First-principles data

Compound, Space group, System, Functional, Remark, Result
SrSbF5(011), Pbcm, "F-terminated, with 2 F beneath, from the bulk band edges", DFT-r2SCAN, -, E_vac − E_CBM 1.85 eV
Ir2Sm3Si2, Cmcm, "neutral vacancy on the Si sublattice, Si-rich", DFT-r2SCAN, -, defect formation energy 3.15 eV
Bi10O24Se3, C2, "Bi interstitial, in equilibrium with the phases into which the crystal would decompose", r²SCAN with HSE06 band edges, -, defect formation energy E^f for a mid-gap Fermi level 3.12 eV
AuLaO, P4/nmm, Cl replacing O, r²SCAN with HSE06 band edges, "The perfect crystal gains by a distortion that a defect or a carrier set off in another calculation, so it is probably unstable at 0 K, and these numbers are for the undistorted form", (0/1+) CTL above the VBM 0.37 eV; (0/1+) CTL below the CBM 0.01 eV
Ba2Si5N8, Pmn21, "vacancy on the Si sublattice, site 2a at 0 0.6 0.47", DFT-HSE06, -, (1+/2+) CTL above the VBM 0.58 eV; (1+/2+) CTL below the CBM 3.55 eV; (2-/1-) CTL above the VBM 1.98 eV; (2-/1-) CTL below the CBM 2.14 eV; (3-/2-) CTL above the VBM 2.07 eV; (3-/2-) CTL below the CBM 2.06 eV
KMgPO4·H2O(100), Pmn21, "O-terminated, with H beneath", DFT-r2SCAN, -, change in distance of the outermost O atoms from the slab midplane on relaxation -0.16 Å
Zr5Sb3, Pnma, "(100) surface, ending in 2 Sb over Zr", DFT-r2SCAN, -, electron work function 3.85 eV
h-indium manganite, P63cm, "neutral vacancy on the In sublattice, site 4b at 1/3 2/3 0.26, In-rich", r²SCAN+U, -, ΔM_tot -3 Bohr magnetons